Within r2SCAN, B₆Cd₂Hf₅Sn₃ [P3m1] is found to have a formation energy of -0.67 eV per atom.

Within r2SCAN, P-phase NaNbO₃ is found to have a magnetic moment of 0.00 μB per atom.

Within PBE, BaScCu4 [P6/mmm] is found to have a formation energy of -0.14 eV per atom.

Within PBEsol, PrNiAs2 [P42/mmc] is found to have a volume of 19.5 Å³ per atom.

Lu₄Pd₃ [I4̄3d] was studied in r2SCAN, where its calculated band gap equals 0.00 eV.

Within r²SCAN+rVV10, ILaSn [P3̄m1] is found to have a formation energy of -1.15 eV per atom.

RaPaF7 [P21/m] was studied in r2SCAN, where its volume equals 16.3 Å³ per atom.

Within r2SCAN, CCuSr [C2/m] is found to have a magnetic moment of 0.00 μB per atom.

Within r²SCAN (on a learned potential's structures, which DFT didn't relax again where its forces were small, with any size correction from that potential's own relaxations), calcite-type AlBO₃ (ion: Cu, by: interstitial, directions: 1) is found to have a migration barrier for interstitial Cu of 0.43 eV.

Within PBEsol, As₄MoTiV₃ [Cm] is found to have a magnetic moment of 0.00 μB per atom.

CsCl-type SrTe was studied in r²SCAN+rVV10, where its density equals 5.37 g/cm³, its energy above competing phases equals 250 meV/atom and its cohesive energy equals 4.01 eV/atom. In the lab, SrTe (Fm-3m) shows a cohesive energy of 165 kcal/mol, or 3.58 eV per atom. In the lab, SrTe (rock-salt, Fm-3m) shows a density of 4.83 g/cm³.

Within PBE, H₂LiNa [R3̄m] is found to have a formation energy of -0.26 eV per atom.

Within HSE06, AgF₄O₂Tl₃ [P2₁/m] is found to have a calculated least direct gap of 1.99 eV.

Within r2SCAN, Cu₄Pt₄Th₃ [Immm] is found to have a magnetic moment of 0.00 μB per atom.

Within r2SCAN, BaP₂Ru₂ [I4/mmm] is found to have a magnetic moment of 0.00 μB per atom.

beta-SiZr (111) was studied in r²SCAN+rVV10, where its work function equals 4.18 eV.